When Os₂SrP₂ [I4/mmm] is calculated with PBE, the net moment is 0.00 μB per atom.
We ran r²SCAN+U on Co₃P₂O₁₀H₂ [P-1] and found that its net moment is 0.06 μB per atom.
When PtZrLuLi [F-43m] is calculated with r2SCAN, the net moment is 0.00 μB per atom.
When RhLiSe₂ [R3m] is calculated with PBEsol, the net moment is 0.00 μB per atom.
When RuReB₄ [P-6m2] is calculated with r2SCAN, the net moment is 0.00 μB per atom.
When FeLiRb₂F₆ [P4/mmm] is calculated with HSE06, the net moment is 0.00 μB per atom.
We ran r²SCAN+rVV10 on InAgOCl₂ [Cmcm] and found that its net moment is 0.00 μB per atom.
When BaCoSi2O6 [Cmme] is calculated with r²SCAN+U (remark: the magnetic order is undecided), the net moment is 0.00 μB per atom.
When AuEuGe [R32] is calculated with r2SCAN, the net moment is 2.28 μB per atom.
When NaMnPO4·H2O [Pmn21] is calculated with r²SCAN+U+rVV10, the net moment is 0.00 μB per atom.
When KMn2P2 [P-3m1] is calculated with r2SCAN, the net moment is 0.00 μB per atom.
We ran PBE on half-Heusler NiZrGe and found that its net moment is 0.00 μB per atom.
We ran PBE0 on strontium hafnate [R-3] and found that its net moment is 0.00 μB per atom.
We ran r²SCAN+rVV10 on Hg₂Ag₂BaS₄ [Pccm] and found that its net moment is 0.00 μB per atom.
When InCsBr₃ [Fm-3m] is calculated with r²SCAN+rVV10, the net moment is 0.00 μB per atom.
We ran r2SCAN on MnVTa [Imma] and found that its net moment is 0.00 μB per atom.
When SnBiNaS₄ [P2/c] is calculated with r2SCAN, the net moment is 0.00 μB per atom.
We ran r²SCAN+rVV10 on VSe₂I₂ [C2/m] and found that its net moment is 0.00 μB per atom.
We ran r²SCANh on β-manganese sulfide and found that its net moment is 0.00 μB per atom.
We ran r2SCAN on Hf₂TeS₃ [P3m1] and found that its net moment is 0.00 μB per atom.
We ran r2SCAN on Ba2PtH6 [I4/mmm] and found that its net moment is 0.00 μB per atom.
We ran r2SCAN on AlCoFe₂ [F-43m] and found that its net moment is 1.54 μB per atom.
When Ag₂PtPd [R-3m] is calculated with r²SCAN+rVV10, the net moment is 0.00 μB per atom.
We ran r2SCAN on AgTi₂C [P6₃/mmc] and found that its net moment is 0.14 μB per atom.
We ran PBE on IrTh [Pnma] and found that its net moment is 0.00 μB per atom.
When MnCsO₂ [C2/c] is calculated with r²SCAN+U, the net moment is 0.00 μB per atom.
We ran r2SCAN on UYB₈ [Cmmm] and found that its net moment is 0.00 μB per atom.
We ran r2SCAN on Ni₄ScCe [F-43m] and found that its net moment is 0.07 μB per atom.
When PbCo₆Y₁₂ [Im-3] is calculated with r2SCAN, the net moment is 0.03 μB per atom.
When NbSe₂Cl₂ [C2/m] is calculated with r²SCAN+rVV10, the net moment is 0.00 μB per atom.
We ran r²SCAN+rVV10 on Ni₄Fe₃V [I4/mmm] and found that its net moment is 1.05 μB per atom.
We ran r2SCAN on MnLa₂K₂Te₅ [Cm] and found that its net moment is 0.00 μB per atom.